## FeCr₄Nb₅ (space group P4/mmm, no. 123), (1 0 1) slab, t_film = 9.0 Å
optB88-vdW results
remark: doubtful: it includes the strain energy of another functional's geometry
surface energy γ: 3.01 J m⁻²

## SnPt₄Sc₅ (space group P4/mmm, no. 123), (1 0 1) slab, t_film = 12.8 Å
DFT-LDA results
remark: doubtful: it includes the strain energy of another functional's geometry
surface energy γ: 1.94 J m⁻²